At the r²SCAN on HSE06 geometries level, Sn on P's site in zinc-blende GaP in F-43m (charge +1, spin 1, about C3v symmetry, nucleus: P with 4 Ga at 2.34 to 2.38 Å, 3.88 Å from the atom with the most spin, mean of 6 alike) (remark: the ground state is unsure; the isotropic part lacks core polarization) shows an isotropic component of the phosphorus-31 hyperfine tensor of 28.6 MHz and a ³¹P anisotropic hyperfine coupling constant b (A∥ = a + 2b) of 12.7 MHz. At the rev-vdW-DF2 level, a 0°-aligned GaS bilayer with one layer shifting laterally from AbbA BccB to AbbA CaaC registry (8 GPa out-of-plane compression, bottom-to-top site notation, anions capitalized) (remark: the same calculation in r2SCAN+rVV10 missed its lab check) shows a FK-model width of a shear domain boundary of 1.84 nm.